DFT results

According to PBEsol+SOC, ReCsF6 (R-3, #148) has a magnetization M of 0.23 μB per atom.
According to PBEsol, RbCrSe2O8 (P-3) has a magnetization M of 0.25 μB per atom.
According to HISS, UNi2P2O10 (P-1) has a magnetization M of 0.00 μB per atom.
At the r2SCAN level, InIr2U2 (P4/mbm, #127) shows a magnetization M of 0.77 μB per atom.
At the r2SCAN level, CsReCl6 (R-3m) (at 1 GPa) shows a magnetization M of 0.25 μB per atom.
According to r2SCAN+rVV10, Ir3Fe (I4/mmm, #139) has a magnetization M of 0.88 μB per atom.
According to HISS, C15 Ni2Pu has a magnetization M of 1.65 μB per atom.
At the HSE06 level, NiRh4La2As3 (P-4m2, #115) shows a magnetization M of 0.08 μB per atom.
According to PBEsol, H4MnAs3NS6 (R3, #146) (+2.25% biaxial strain in the (0001) plane) has a magnetization M of 0.33 μB per atom.
According to PBEsol, Ba3Mn2FeO9 (P3m1) (+1.5% biaxial strain in the (0001) plane) has a magnetization M of 0.27 μB per atom.
At the LDA level, Ni2CrMg5O8 (P4/mmm, #123) (remark: doubtful: the run may have ended in a false, metastable or unconverged electronic or spin state) shows a magnetization M of 0.00 μB per atom.
According to OFR2, Cu2Pt2Co (P-3m1, #164) (+2.4% uniaxial strain along [0001]) has a magnetization M of 0.44 μB per atom.
At the MS0 level, URuSb2 (P4/nmm) shows a magnetization M of 0.43 μB per atom.
At the LDA level, GaCo6MgC2 (Fm-3m, #225) (+3% uniaxial strain along [111]) shows a magnetization M of 0.00 μB per atom.
According to r2SCAN, Fe2RuSr3O9 (P-3m1, #164) has a magnetization M of 0.76 μB per atom.
According to HSE06, CrBaF6 (R-3m, #166) (spins alternating (10-10) planes) has a magnetization M of 0.00 μB per atom.